First-principles data

Compound, Case, Method, Remark, Reactive adsorption energy relative to the gas-phase molecule (negative = exothermic) [eV]
adsorbed H₂Se on unpassivated Si(100) with a p(2×2) buckled-dimer reconstruction, "coverage 0.85 per nm², reacted: split into SeH (on Si) and H (on Si), 1 Se-H bond opened", rev-vdW-DF2//r2SCAN+rVV10, the same calculation in r2SCAN+rVV10 missed its lab check, -2.28